First-principles data

| Compound | Symmetry | Method | Remark | Electron effective mass [m_e] |
|---|---|---|---|---|
| triclinic C₁₀H₁₀I₂CdN₆O₂ | P1̄ | rVV10 | doubtful | 4.31 |